[DFT (r2SCAN)] alpha-Ir2CeSi2: electrons per atom (filled shells, Si 3p) = 2.7, band centre from the Fermi level (filled shells, Si 3p) = -4.46 eV